First-principles data

[r2SCAN meta-GGA] Cu6GeWS8 (P63mc), at 600 K: lattice contribution to the thermal conductivity = 2.7 W/(m·K), phonon thermal conductivity of the isotopically pure crystal = 2.7 W/(m·K), lattice thermal conductivity at a grain size of 100 nm = 1.6 W/(m·K), thermal diffusivity due to phonons = 1.3 mm²/s, isochoric heat capacity per unit volume = 2.13 MJ/(m³ K), heat-capacity-weighted relative anharmonic linewidth (% of phonon frequency) = 6.3